r²SCAN run on Ca2MnPt4Ge3 (P-4m2) finished: mean Bader charge (Ca) = 1.46 e, mean Bader charge (Mn) = 0.84 e, mean Bader charge (Pt) = -1.15 e, mean Bader charge (Ge) = 0.28 e
r²SCAN run on Sr4AgIn3 (P4/mmm) finished: electrons per atom (filled shells, Ag 4d) = 9.9, band centre from the Fermi level (filled shells, Ag 4d) = -4.68 eV, electrons per atom (filled shells, In 5s) = 1.6, band centre from the Fermi level (filled shells, In 5s) = -5.13 eV, electrons per atom (filled shells, In 5p) = 2.7, band centre from the Fermi level (filled shells, In 5p) = -1.17 eV
r²SCAN run on Al₃LaPt₂ (C2/m, No. 12) finished: nearest neighbours (Pt–Al) = 2.45 Å, nearest neighbours (La–Pt) = 3.13 Å, nearest neighbours (La–Al) = 3.21 Å
r²SCAN run on AgPt₂Sc₂ (P4/mbm, No. 127) finished: mean Bader charge (Sc) = 1.68 e, mean Bader charge (Pt) = -1.54 e, mean Bader charge (Ag) = -0.29 e